| formula | symmetry | system | method | D(E) averaged from about 0.4 eV below to about 0.4 eV above E_F [states/eV per atom] |
|---|---|---|---|---|
| CoNiSi2 | Pmn21 | Sb atom occupying a Si lattice site (SbSi) (site 2 of 2), under -1.5% of biaxial strain in the (100) plane (on the ordered crystal's own axes), 25% Sb | DFT (LDA) | 0.326 |
| Mo2GaC MAX phase | - | - | DFT (r2SCAN) | 0.554 |